rutile GeO2, Rh atom occupying a Ge lattice site (Rh_Ge), charge 0, spin 1/2, about D2h symmetry, nucleus: Ge with 6 O at 1.88 to 1.91 Å, 3.44 Å from the atom with the most spin, mean of 4 alike; PBEsol on HSE06 geometries; e²qQ/h of ⁷³Ge: 14.1 MHz; spin-up minus spin-down electron count in the atom's Voronoi cell: 0.000 electrons
wurtzite AlN in P6_3mc, complex formed by a Ge atom occupying an Al lattice site and a Si atom occupying an Al lattice site (Ge_Al–Si_Al), charge +1, spin 1/2, about Cs symmetry, nucleus: Ge with 4 N at 1.93 to 2.24 Å, part of the defect and with the most spin; PBEsol on HSE06 geometries (remark: this charge is never the stable one); e²qQ/h of ⁷³Ge: 12.6 MHz; spin-up minus spin-down electron count in the atom's Voronoi cell: 0.282 electrons